C18H4Br4N4S4 [#2] / HSE06+D3(BJ) (remark: doubtful) / conduction-band effective mass 1.31 m0
Al3B3Sb4As2 [#156], -0.8% biaxial strain parallel to (0001) / r2SCAN meta-GGA / average DOS within approximately ±0.4 eV of the Fermi level 0.091 states/eV per atom / E_strain 1.454 meV/atom / average of the two in-plane principal stresses (tension taken as positive) -1.316 GPa
Y4PtAl3 [#25], -1.5% biaxial strain parallel to (010) / DFT-LDA / average DOS within approximately ±0.2 eV of the Fermi level 0.869 states/eV per atom
AgAl2S4 [P-42m], +0.5% biaxial strain in the (001) plane / optB88-vdW / atomic volume 22.5 Å³/atom